Compound	Symmetry	System	Method	Calculated VBM–CBM gap [eV]	experiment
Zn-Zr-Ru-Rh compound ZnZrRuRh	F-43m, cubic	-	hybrid DFT (HSE06)	0.0	-
ordered NaBeAs0.25P0.75	Imm2, orthorhombic	-	HSE12	2.2	-
ordered Sc0.6Ga0.2Al0.2N	R3m, rhombohedral	uniaxial [0001] strain of -1.5%	DFT (r2SCAN)	2.9	-
ordered Sc0.5Al0.5N	R3m, rhombohedral	under an applied pressure of 6 GPa	hybrid DFT (HSE06)	4.2	-
AgCuAl2Te4	I-42m	-	HISS	1.9	-
ilmenite-type MgSiO3	-	uniaxial [1-100] strain of -0.75%	M06	9.3	unstrained MgSiO3 (enstatite, Pbca): band gap 8.8 eV (300 K, normal-incidence specular reflectance)
TiSn3Te4S4	P2/m, monoclinic	-	HSE12	0.0	-
Cu-Ga-Al compound CuGaAl2	Cmcm, orthorhombic	-	hybrid DFT (HSE06)	0.0	-
CaAg2S2	P-3m1	-	hybrid DFT (HSE06)	1.9	-
Ta4GaSi	I422	-	HISS	0.0	-
Ba2HgO2Cl2	C2/m, monoclinic	-	hybrid DFT (HSE06)	5.1	-
CaZrIr2	P4/mmm	-1.5% biaxial strain in the (001) plane	hybrid DFT (HSE06)	0.0	-
Y2C3N6	C2/m, monoclinic	-	DD-RSH-CAM+SOC	4.6	-
titanium vanadium molybdenum carbide Ti4VMo3C4	R3m, rhombohedral	-	hybrid DFT (HSE06)	0.0	-
V-Ni compound VNi5	C2/m, monoclinic	[001] axis strained by +1.5%, remaining dimensions unchanged	hybrid DFT (HSE06)	0.0	-
strontium cadmium sulfide SrCd3S4	P4/mmm, tetragonal	cell parameters taken from SrCa3S4	r2SCAN+D3(BJ)	0.5	-